With DFT (r2SCAN), we obtain for orthorhombic MoB₄ [Immm] a DOS near EF (about ±0.2 eV) of 0.074 states/eV per atom.
With DFT-PBE, we obtain for HfV2WN4 [P3m1] (at 4.5 GPa) a DOS near EF (about ±0.2 eV) of 0.437 states/eV per atom.
Calculations on cubic Laves phase SrPd₂ with r2SCAN+rVV10 yield a DOS near EF (about ±0.2 eV) of 0.380 states/eV per atom.
Calculations on Ba2CeCrS6 [P4/mmm] with r2SCAN+rVV10 (remark: doubtful) yield a DOS near EF (about ±0.2 eV) of 0.439 states/eV per atom.
With DFT (LDA), we obtain for orthorhombic TaWCr₂P₄ [Amm2] (pressure: 3 GPa) a DOS near EF (about ±0.2 eV) of 0.438 states/eV per atom.
Calculations on tetragonal Y₂Pd₂Pb [P4/mbm] (under uniaxial strain of -0.5% in the [001] direction) with DFT (r2SCAN) (remark: doubtful) yield a DOS near EF (about ±0.2 eV) of 0.498 states/eV per atom.
Calculations on orthorhombic NbWO₄ [Cmmm] (under uniaxial strain of +1.6% in the [010] direction) with DFT-PBEsol yield a DOS near EF (about ±0.2 eV) of 0.479 states/eV per atom, an E_strain of 4.511 meV atom⁻¹ and a uniaxial normal stress (compression negative) of 8.324 GPa.
Calculations on tetragonal EuTa₂O₆ [P4/mmm] with DFT-PBE yield a DOS near EF (about ±0.2 eV) of 0.473 states/eV per atom, a spin polarisation of the electronic states near the Fermi level of 77.49 % and a maximum spin magnetic moment on a single atom of 6.487 μ_B.
Calculations on SnGe [Pmm2] (-1% uniaxial strain along [010]) with DFT (r2SCAN) (remark: doubtful) yield a DOS near EF (about ±0.2 eV) of 0.060 states/eV per atom.
Calculations on monoclinic HfTiGe₂Si₂ [C2] with DFT-PBEsol yield a DOS near EF (about ±0.2 eV) of 0.347 states/eV per atom.
Calculations on Sn2Si2CGe3 [R3m] (at 1 GPa) with DFT (r2SCAN) yield a DOS near EF (about ±0.2 eV) of 0.163 states/eV per atom.
Calculations on a sheet of VSe₂ (in-plane εxx = εyy = +1.6%) with DFT-PBE (remark: not the ground state; doubtful) yield a DOS near EF (about ±0.2 eV) of 0.483 states/eV per atom.